Be-Ga-Ti compound Be₂GaTi₃ (P-3m1, #164), (10-10) surface, thickness t = 11.0 Å by DFT-PBE -> work function 3.53 eV
δ-AuSn(10-10) slab (P6₃/mmc, #194), thickness t = 7.6 Å by DFT-r2SCAN -> work function 4.33 eV
ordered LuAlGe₀.₅Si₀.₅(100) slab (Imm2, #44), thickness t = 4.0 Å by DFT-PBEsol -> work function 3.84 eV
ordered Ta₀.₅Nb₀.₅Ru(110) slab (P4/mmm, #123), thickness t = 8.7 Å by DFT-PBE -> work function 4.63 eV
TiS3, neutral S vacancy (4-fold site) in a sheet, 32-atom cell by DFT-r2SCAN -> work function 4.94 eV
Li-La-Bi compound Li₃LaBi₂, thin film exposing the (10-10) face, ca. 12 Å thick, outermost lithium exchanged for silver by MS2 (remark: doubtful) -> work function 4.44 eV
manganese molybdenum nitride (MnMoN₂) (P6₃/mmc, #194), (11-20) surface, thickness t = 4.2 Å by DFT (LDA) -> work function 4.57 eV
h-WO₃(11-20) slab (P6/mmm, #191), thickness t = 5.0 Å by AM05 -> work function 5.59 eV [observed: WO3 (P21/c): work function 6.8 eV (photoemission spectroscopy)]